Simulation summary

When Mg$_{2}$YSi$_{2}$ (I4/mmm) is calculated with hybrid DFT (HSE06), the calculated band gap is 0.00 eV. When CrFe$_{4}$ (I4/mmm) is calculated with rVV10 (remark: doubtful), the net magnetic moment μ is 1.63 μ_B/atom. We ran DFT (PBEsol) on Mg$_{3}$Cu$_{6}$AlGa$_{2}$ (C2/m) and found that its D$_{calc}$ is 6.225 g/cm^3, its mean nearest-neighbour (NN) spacing is 2.602 Å, its cell parameter a is 8.638 Å, its lattice constant b is 5.899 Å, its cell length c is 6.686 Å and its β (conventional cell) is 103.6 degrees. When Mg$_{2}$Cu$_{3}$P (R$\bar{3}$m) is calculated with MACE-MPA-0 (machine-learned potential) (remark: without LO-TO splitting), the top zone-centre optical mode is 323 cm^-1. When ordered Hf$_{0.75}$Zr$_{0.25}$Se$_{1.25}$Te$_{0.75}$ (P3m1) is calculated with r2SCAN+rVV10, the N(E) within ~0.4 eV of E$_{F}$ is 0.201 states/eV per atom. When Rb$_{2}$ZnSnTe$_{4}$ (I$\bar{4}$2m) (on the lattice of Rb2ZnGeTe4) is calculated with DFT (r2SCAN) (remark: without LO-TO splitting), the top zone-centre optical mode is 204 cm^-1. When TiSi$_{2}$C$_{3}$ (Pmm2) is calculated with DFT (PBEsol) (remark: doubtful), the average ε$_{∞}$ is 11.06 and the orientationally averaged refractive index in the long-wavelength limit is 3.326. When Ti$_{3}$NbRu (R3m) is calculated with MS0, the E$_{form}$ is -0.32 eV atom⁻¹. When InGa$_{2}$B$_{2}$P$_{5}$ (R3m) is calculated with PET-MAD-S 1.6 (machine-learned potential), the bulk modulus B$_{0}$ is 95 GPa. We ran hybrid DFT (HSE06) on Cd$_{3}$Zn$_{3}$SeTe$_{5}$ (P3m1) and found that its calculated band gap is 1.18 eV. We ran DFT (PBEsol) on ordered Sr$_{0.8}$Ca$_{0.2}$S (I4/mmm) and found that its hole effective mass (harmonic mean over directions) is 0.500 m0, its polycrystalline shear modulus in the Voigt-Reuss-Hill approximation is 35.59 GPa, its Young's modulus E in the Hill approximation is 87.68 GPa, its single-crystal elastic constant C11 is 99.13 GPa and its single-crystal elastic constant C12 is 44.94 GPa. We ran r2SCAN+D4 on BiSbSTeSe (Cm) (+2% biaxial strain in the (100) plane) and found that its strain energy is 5.079 meV per atom and its avg. in-plane stress (+ = tension) is 1.293 GPa.